DFT results

Q: What does HISS+SOC give for intermetallic LaAgGa₂Al [#44]?
A: The density of states within about 0.2 eV of the Fermi level is 0.213 states/eV per atom.